{"formula": "diamond cubic elemental silicon", "case": "Ti_i defect, 0 charge state, spin-1, near-C_3v symmetry", "xc": "r²SCAN on HSE06 geometries", "remark": "the ground state is unsure", "net spin magnetization summed over all Si sites [electrons]": 0.91, "net spin magnetization summed over all Ti sites [electrons]": 1.09}
{"formula": "baddeleyite-type hafnium(IV) oxide", "case": "Lu_Hf–Cu_i, charge +1, spin 1/2, about C1 symmetry, nucleus: Hf with 7 O at 2.05 to 2.20 Å and 1 Cu at 2.55 Å, 2.55 Å from the atom with the most spin", "xc": "DD-PBE0 on HSE06 geometries", "remark": "hardly checked against measurements for such a metal; the isotropic part lacks core polarization", "¹⁷⁷Hf isotropic hyperfine parameter a_iso [MHz]": -5.47, "axial part (A∥ − A_iso)/2 of the ¹⁷⁷Hf hyperfine tensor [MHz]": -0.30}
{"formula": "aluminum in place of silicon close to where SiO2 meets the polar surfaces of the 4H polytype of SiC", "case": "in 4H-SiC at a depth of 1.4 Å from its C-face (000-1) interface with SiO2 (no. 2), 4 C in the site's first shell", "xc": "hybrid DFT (HSE06)", "remark": "one site in one model", "M_tot (spin) for charge state +1 [μB]": 0.00, "d(Al–C), shortest bond of the Al atom, q = +1 [Å]": 1.912, "q_IAO(Al), charge state +1 [e]": 0.91}
{"formula": "the aqueous equilibrium [Hf(C2H5NO2)(OH)2(H2O)3]²⁺ ⇌ [Hf(C2H4NO2)(OH)2(H2O)3]⁺ + H⁺", "case": "ligand, in any protonation state: glycinate", "xc": "r²SCAN-D4/SMD//B3LYP-D4 with no outer waters and a literature proton hydration energy", "remark": "the same calculation in ωB97M-V/SMD missed its lab check; the method's mean absolute error on like measurements is 4.0 log units", "pKa value at 25 °C": 1.3}
{"formula": "second intermediate in the aqueous cleavage of the Ge-Si bond of GeH2(OH)-SiH3 (a cluster model of SiGe) by F⁻ with NH4⁺", "case": "3 further explicit waters, etchant at 1 mol/L, its parts already together, associative path; at this point: with the bond broken and a new group on the center", "xc": "B3LYP-D4/C-PCM", "Ge(central)–Si(leaving) bond length [Å]": 4.293, "germanium–fluorine distance in the new bond [Å]": 1.813, "angle between the newly formed bond and the leaving-group bond [°]": 89}
{"formula": "sapphire (aluminum(III) oxide)", "case": "Ga_Al–Mg_Al, charge +1, spin 1, about C1 symmetry, nucleus: Ga with 6 O at 1.90 to 2.06 Å, part of the defect, 4.86 Å from the atom with the most spin", "xc": "hybrid DFT (HSE06)", "remark": "the isotropic part lacks core polarization", "smallest-magnitude principal value of the ⁶⁹Ga hyperfine tensor [MHz]": -6.21, "middle principal value of A(⁶⁹Ga) by magnitude [MHz]": -7.72, "largest-magnitude principal value of the ⁶⁹Ga hyperfine tensor [MHz]": -7.92}
{"formula": "Ga2O3 in the amorphous state", "case": "reaction Ga-O + NH3 → Ga-NH2 + H-O of one molecule with one Ga-O bond, for one representative 1.84 Å Ga–O bond, attacked Ga coordinated by 4 O, leaving O by 3 Ga, at 114° and 114° to the breaking bond", "xc": "r²SCAN+rVV10", "remark": "a learned potential made the glass; other bonds change too; includes a lasting rearrangement of the glass", "zero-point shift in the energy of the molecular precursor state at the bond (free gas and empty glass as reference) [eV]": 0.17}
{"formula": "a parallel bilayer of CdI2-type ZnCl2 on HfS2 in AbC AbC stacking", "case": "sites lettered from the bottom, anions in capitals, strained to a common lattice", "xc": "optB86b-vdW", "remark": "not checked against measurements", "d_int (distance between the layers' facing atomic planes) [Å]": 3.020, "change in electrostatic potential from the bottom vacuum to the top vacuum [mV]": 77.8, "interlayer shear frequency ωS in the rigid-layer model [cm⁻¹]": 17.5, "ω_LBM (rigid layers) [cm⁻¹]": 34.9}
{"formula": "reaction SiH3CH3* → CH3* + SiH3* on Ru/Si-terminated CsCl-type RuSi(110) precovered with 13.4 O per nm²", "case": "0.97 nm² of surface per periodic cell", "xc": "harmonic transition-state theory on optB88-vdW//rev-vdW-DF2", "remark": "the same calculation in rev-vdW-DF2 missed its lab check on clean surfaces' barriers; the layer has a lower arrangement that the search missed; the surface itself rearranges; counts from the reactant's rearranged layer; the top may be too high, as its layer is in a higher form than the reactant's; may include a further rebuilding of the surface", "log10 of the reactive sticking coefficient at 300 °C, neglecting site blocking by the layer": -35.2}
{"formula": "hafnium at the Σ3 (110) twist boundary in body-centered cubic molybdenum", "case": "solute concentration at the boundary of 1 atom/0.84 nm²", "xc": "RPBE", "remark": "the same calculation in r2SCAN missed its lab check", "min E_seg vs. substitutional solute in bulk Mo (E_seg < 0: segregation favored) [eV]": 0.04}
{"formula": "molybdenum hemicarbide", "sg": "Pbcn", "case": "vacancy-mediated Ti diffusion, Mo-site substitution plus Mo vacancy, a < c < b cell convention", "xc": "DFT (r2SCAN)", "remark": "not checked against measurements", "impurity–vacancy binding energy (positive if attractive) [eV]": 0.01}
{"formula": "α-cristobalite SiO2(101) surface with 4.9 single silanol groups per nm²", "case": "band of the bend of OH bonded to Si (mixed with the bend of CH bonded to two C and Hf; Si-O stretch of O bonded to Hf and Si; the higher in wavenumber of 2 such; one mode per cell) at the reacting site after the step O-H* + Hf(MeCp)2Me(OMe) → O-Hf(MeCp)2(OMe)* + CH4, cell covering 1.6 square nanometres", "xc": "rev-vdW-DF2", "remark": "not checked against measurements; the product may have lower forms", "IIR per cell (E ⊥ surface) [km/mol]": 28}